First-principles data

Crystal & Case & Theory & Remark & Gibbs free energy change on adsorption (harmonic) at 200 °C and 10 Pa [eV] & Gibbs free energy change on adsorption (harmonic) at 300 °C and 10 Pa [eV] & Gibbs free energy change on adsorption (harmonic) at 400 °C and 10 Pa [eV] \\
\hline
Ni(iPr-dad)2 adsorbed on Al-terminated NiAl(100) & iPr-dad: 1,4-diisopropyl-1,4-diazabutadiene & r2SCAN+rVV10//rev-vdW-DF2 & the same calculation in rev-vdW-DF2 missed its lab check on binding energies & -1.98 & -1.64 & -1.30 \\
Al(CH3CH(CH2)CH3)2Cl adsorbed on Al/Cu-terminated θ-CuAl2(101) & - & r2SCAN+rVV10//rev-vdW-DF2 & the same calculation in rev-vdW-DF2 missed its lab check on binding energies & -0.33 & -0.04 & 0.24 \\
NH$_3$ adsorbed on the ScSi (010) face terminated by scandium and silicon (c axis shortest, b axis longest) & - & RPBE//rev-vdW-DF2 & the same calculation in rev-vdW-DF2 missed its lab check on binding energies & 0.40 & 0.61 & 0.81 \\
Al(C2H5)2(MeCp) adsorbed on Al-terminated D023-ZrAl3(110) & - & rev-vdW-DF2 & this method missed its lab check on binding energies; some starts fell apart, so it may be short-lived & 0.19 & 0.48 & 0.77 \\